First-principles data

amorphous SiO₂ surface model (OH coverage = 4.1 nm⁻²), band of the Si-O stretch of OH bonded to Si (mixed with the bend of OH bonded to Si; motion of the slab's own bonds; the higher in wavenumber of 2 such; one mode per cell) at the reacting site before the step O-H* + SiMe3(NMe2) → O-SiMe2(NMe2)* + CH4, 1.5 nm² supercell / DFT (PBEsol) (remark: one small patch, and a learned potential made the glass) / mean internuclear distance r of the bonds taking part in the stretch: 1.602 Å
(0001)-oriented α-Al₂O₃ with a hydroxylated surface (15.3 bridging OH sites/nm²), band of the antisymmetric Al-O stretch of OH bonded to two Al (one mode per cell) at the reacting site after the step O-H* + O-HfCl3* → (O)2HfCl2* + HCl (earlier: HfCl4 binds at O-H and loses Cl as HCl), 1.4 nm² supercell / DFT (PBEsol) (remark: the product may have lower forms) / mean internuclear distance r of the bonds taking part in the stretch: 1.844 Å
β-Si₃N₄(0001) (NH₂: 6.0 nm⁻², NH: 6.0 nm⁻²), band of the symmetric N-C stretch of CH3 bonded to N (3 modes per cell) at the reacting site after the step N-H* + Hf(NMe2)4 → N-Hf(NMe2)3* + HNMe2, 1.5 nm² supercell / DFT (PBEsol) (remark: the product may have lower forms) / mean internuclear distance r of the bonds taking part in the stretch: 1.445 Å
bare W(110), band of the W-O stretch of O bonded to Mo and W (mixed with the Mo-O stretch of O bonded to Mo and W; one mode per cell) at the reacting site after the step MoOCl4 → MoOCl3* + Cl*, 1.1 nm² cell / rev-vdW-DF2 (remark: the product may have lower forms) / mean internuclear distance r of the bonds taking part in the stretch: 1.904 Å
Ge(100)-(2×1) surface made up of H–Ge–Ge–OH dimers with all OH groups on one side of the row, band of the N-C stretch of CH2 bonded to C and N (mixed with the C-C stretch of CH3 bonded to C; rock of CH3 bonded to C; 2 modes per cell) at the reacting site after the step O-H* + Hf(NEtMe)4 → O-Hf(NEtMe)3* + HNEtMe, 1.3 nm² supercell / r2SCAN+rVV10 (remark: the product may have lower forms) / mean internuclear distance r of the bonds taking part in the stretch: 1.458 Å / axial component of the bond's Cartesian interatomic force constant: 18.6 eV/Å² / band composition (share of the assigned motion): 25 %
pristine Ru(0001) slab, band of the antisymmetric C-H stretch of CH3 bonded to C (6 modes per cell) at the reacting site after the step Cu(acac)2 → Cu(acac)* + acac*, 1.0 nm² supercell / r2SCAN+rVV10 (remark: the product may have lower forms) / mean internuclear distance r of the bonds taking part in the stretch: 1.093 Å / axial component of the bond's Cartesian interatomic force constant: 30.1 eV/Å²
otherwise H-passivated (110) surface of Si, band of the Si-H stretch of SiH3 bonded to Ge (one mode per cell) at the reacting site after the step Si2H6(g) → SiH3* + SiH3* (at two bonded surface atoms (bare Si and bare Ge)), 1.3 nm² supercell / rev-vdW-DF2 (remark: the product may have lower forms) / mean internuclear distance r of the bonds taking part in the stretch: 1.490 Å
amorphous InGaZnO₄ surface model (OH coverage = 6.9 nm⁻²), band of the Al-O stretch of O bonded to Al and two Zn (mixed with the skeletal bend at Zn bonded to four O; one mode per cell) at the reacting site before the step O-AlCl2* + H2O → O-AlCl(OH)* + HCl (earlier: AlCl3 monomer binds at O-H and loses Cl as HCl), 1.2 nm² supercell / DFT (PBEsol) (remark: one small patch, and a learned potential made the glass) / mean internuclear distance r of the bonds taking part in the stretch: 1.738 Å
clean GaAs(110), band of the antisymmetric Mo-O stretch of O bonded to Ga and Mo (one mode per cell) at the reacting site after the step MoO2Cl2 → MoO2Cl* + Cl*, 1.4 nm² supercell / rev-vdW-DF2 (remark: the product may have lower forms) / mean internuclear distance r of the bonds taking part in the stretch: 1.742 Å
hydroxylated m-ZrO₂(001) surface at a bridging OH coverage of 7.5 nm⁻², band of the symmetric Mo-O stretch of O bonded to Mo and two Zr (mixed with the skeletal bend at Zr bonded to seven O; skeletal bend at Zr bonded to six O; one mode per cell) at the reacting site after the step O-H* + MoO2Cl2 → O-MoO2Cl* + HCl, 1.1 nm² supercell / DFT (PBEsol) (remark: the product may have lower forms) / mean internuclear distance r of the bonds taking part in the stretch: 1.980 Å
pristine Mo(110) slab, band of the Pt-C stretch of CH3 bonded to two Mo and Pt (mixed with the Pt-C stretch of CH3 bonded to Pt; one mode per cell) at the reacting site after the step Pt(MeCp)Me3 → Pt(MeCp)Me2* + Me*, 1.1 nm² supercell / r2SCAN+rVV10 (remark: other bonds also changed, which the equation doesn't show; the product may have lower forms) / mean internuclear distance r of the bonds taking part in the stretch: 2.098 Å / axial component of the bond's Cartesian interatomic force constant: 7.9 eV/Å² / band composition (share of the assigned motion): 68 %
TiN(111) capped by a complete O layer occupying the sites the next N layer would take, one O in three bearing H, band of the symmetric Ti-O stretch of OH bonded to three Ti (mixed with the Ti-O stretch of O bonded to three Ti; the higher in wavenumber of 2 such; 3 modes per cell), 0.9 nm² supercell / r2SCAN+rVV10 (remark: an idealized termination) / mean internuclear distance r of the bonds taking part in the stretch: 2.130 Å / axial component of the bond's Cartesian interatomic force constant: 3.4 eV/Å² / band composition (share of the assigned motion): 77 %